First-principles data

Compound & Symmetry & Method & Average QTAIM atomic volume of Ca [Å^3] & Average QTAIM atomic volume of Cu [Å^3] & Average QTAIM atomic volume of Sc [Å^3] & Average QTAIM atomic volume of Te [Å^3] \\
\hline
orthorhombic CaCuScTe$_{3}$ & No. 62 & r²SCAN+rVV10 & 14.8 & 15.0 & 11.6 & 39.6 \\